Calculated properties

crystal & symmetry & case & theory & remark & highest-frequency Γ mode without LO–TO splitting [cm-1] \\
\hline
Mo$_6$Ta$_5$Nb & No. 71 & - & PET-OMat-S (machine-learned potential) & without LO-TO splitting & 235 \\
AlNi$_2$PtSc$_4$ & No. 166 & - & MACE-MPA-0 (machine-learned potential) & without LO-TO splitting & 283 \\
AlZnCu$_4$ & No. 12 & - & DFT-r2SCAN & doubtful: it relaxed to a cell whose proportions differ from the given one's by over 8%; without LO-TO splitting & 310 \\
Ni$_2$TiHfGe$_4$ & No. 99 & - & MACE-MPA-0 (machine-learned potential) & without LO-TO splitting & 253 \\
NiPtCo$_6$ & No. 12 & - & PET-OMat-S (machine-learned potential) & without LO-TO splitting & 243 \\
NbZrMoN$_2$ & No. 160 & - & PET-OMat-S (machine-learned potential) & without LO-TO splitting & 530 \\
Sc4Bi3Te & Cmmm & - & PET-OMat-S (machine-learned potential) & without LO-TO splitting & 207 \\
ZnCuPdSr & No. 160 & - & DFT-PBEsol & without LO-TO splitting & 223 \\
Rb2TlCl5 & I4mm & - & DFT (LDA) & without LO-TO splitting & 281 \\
LiNbIrAl & F-43m & - & DFT-PBEsol & without LO-TO splitting & 459 \\
BiInLi$_2$Br$_6$ & No. 148 & - & DFT-PBEsol & without LO-TO splitting & 251 \\
La$_6$GeAs$_2$ & No. 38 & - & SevenNet-0 (machine-learned potential) & without LO-TO splitting & 149 \\
Al$_2$Au$_3$PdCa$_2$ & No. 156 & - & DFT-PBEsol & without LO-TO splitting & 270 \\
YbRbS$_2$ & No. 194 & - & MACE-MPA-0 (machine-learned potential) & doubtful: it relaxed to a cell whose proportions differ from the given one's by over 8%; without LO-TO splitting & 200 \\
LaMnTiPb2 & I-4m2 & - & DFT-r2SCAN & not the ground state; doubtful; without LO-TO splitting & 217 \\
CrTe$_2$F & No. 166 & - & PET-OMat-S (machine-learned potential) & without LO-TO splitting & 222 \\
C$_2$H$_2$Cl$_4$ & No. 14 & under 1.5 GPa & rVV10 & without LO-TO splitting & 3036 \\
Ni$_2$Pt$_2$Co$_3$Pd$_3$ & No. 99 & - & MACE-MPA-0 (machine-learned potential) & without LO-TO splitting & 218 \\
α-tetrathiafulvalene (C$_6$H$_4$S$_4$) & No. 14 & - & rVV10 & without LO-TO splitting & 3140 \\
MnCaF$_6$ & No. 149 & - & DFT-PBEsol & without LO-TO splitting & 614 \\
Ni$_7$Re & No. 187 & - & PET-OMat-S (machine-learned potential) & without LO-TO splitting & 289 \\
WRu2Ni & P4/mmm & - & DFT (LDA) & without LO-TO splitting & 235 \\
Zn$_2$AuPdTi$_8$ & No. 139 & - & PET-OMAD-S (machine-learned potential) & without LO-TO splitting & 290 \\
BaMg2Cd3 & P4/mmm & - & DFT-PBEsol & without LO-TO splitting & 197 \\